the transition state of the gas-phase reaction HfCl4 + Si(OOH)(OSiH3)3 → Hf(OOSi(OSiH3)3)Cl3 + HCl, singlet path; second reactant: a molecular model of a hydroperoxide; surface modeled: silica by ωB97X-D3(BJ) (remark: another of the model's groups binds in the highest saddle, which may lie too low) → distance between the H and Cl atoms of the bond being made 1.41 Å, Mayer bond index for the forming H-Cl bond 0.70
complex formation in water according to [Ca(H₂O)₈]²⁺ + C₆H₅O₇³⁻ = [Ca(C₆H₅O₇)(H₂O)₅]⁻ + 3 H₂O, ligand, in any protonation state: citrate by PBE0-D3(BJ)/SMD//B3LYP-D4 with 12 explicit outer waters (remark: the same calculation in ωB97M-V/SMD missed its lab check; the method's mean absolute error on like measurements is 2.2 log units) → log K for binding at 25 °C 11.3
a-InGaZnO₄ obtained at a quenching rate of 270 K ps⁻¹, In atom (with a share of the trapped electrons; neighbours O at 2.11, 2.14, 2.16 and 2.19 Å; nearest metal In at 2.85 Å; 4.11 Å from the defect) at interstitial H (charge -1; as a hydroxyl; nearest metals Ga at 2.2 Å, In at 2.6 Å, In at 2.6 Å, Zn at 2.9 Å and In at 3.4 Å) by HSE06 ΔSCF on r2SCAN geometries (remark: not checked against measurements; a learned potential made the glass; it may ionize in a larger cell; metals trap two of the electrons, and in HSE06 such forms are almost never as stable as charge +1; without the cell's charged background, about 0.2 eV higher per unit of positive charge) → In 3d XPS binding energy shift vs. the mean over In atoms in the defect-free film -0.34 eV
gas-phase ion-pair formation e⁻ + SeH(NMe2) → Se(NMe2)⁺ + H⁻ + e⁻ by ωB97M-V//ωB97X-D3(BJ) (remark: not checked against measurements) → minimum energy thermochemically required for the reaction at 0 K 9.71 eV
yttrium and tantalum co-doped Hf₀.₅Zr₀.₅O₂, monoclinic P21/c polymorph, 12.5% and 12.5% of cation sites respectively, stress-free, one quasi-random Hf12Zr12Y4Ta4O64 cell by r2SCAN+rVV10 (remark: not checked against measurements) → total energy difference with respect to the polar Pca2_1 polymorph -21.9 meV per formula unit
a free-standing (111) film of 5 cation layers cut from monoclinic (P21/c) Hf0.5Zr0.5O2, Hf and Zr in alternate planes, with 1 × (3 O replaced by 2 N) on each face per 49 Å² cell by r2SCAN on r2SCAN+rVV10 geometries (remark: not checked against measurements) → surface formation energy (mean of both faces, relative to the crystal and free NH3 and H2O at 0 K) 3.13 J/m², total energy referenced to the monoclinic (P21/c) bulk crystal and isolated NH₃ and H₂O at T = 0 K 956.5 meV per cation, oxygen-to-nitrogen exchange reaction energy of the bare film with NH₃, evolving H₂O, per 3 O replaced by 2 N (negative when favoured) 5.253 eV, size of the vacuum-level shift from one face to the other 0.09 eV
amorphous SiO₂ with one OH group per six Si atoms (Si₃₆O₇₅H₆ model), reaction Si-OH + H2O → Si-OH + H2O of one molecule with one Si-OH bond, at one 1.62 Å bond picked for a low product, with the attacked Si bonded to 4 O, and the leaving O to 1 H and 1 Si at an angle of 116° to the bond, at the transition state by r2SCAN+rVV10 (remark: the glass is a bond-switching model; leaves out any barrier to the bond's final parting) → Bader atomic charge Q of the attacked silicon centre 3.27 e, Bader effective charge of the departing O atom -1.38 e, Bader charge q of the O from the incoming molecule -1.39 e, net Bader charge on the transferring H 0.64 e
amorphous Ga-Zn-O with Ga:Zn = 2:1, Ga atom (bonded to 4 O; 3.02 Å from the defect) at an O vacancy (charge +2; the missing O was bonded to 2 Ga and 1 Zn; nearest metals Zn at 2.6 Å, Ga at 2.9 Å, Ga at 3.0 Å, Ga at 3.1 Å and Ga at 3.2 Å) by DFT-r2SCAN (remark: not checked against measurements; a learned potential made the glass; without the cell's charged background, about 0.2 eV higher per unit of positive charge; with the core hole its sign may differ) → Ga 1s binding energy shift in the initial-state approximation, relative to the Ga mean in the pristine film 0.27 eV, Ga 1s binding energy shift in the initial-state approximation, relative to the same atom without the defect 0.21 eV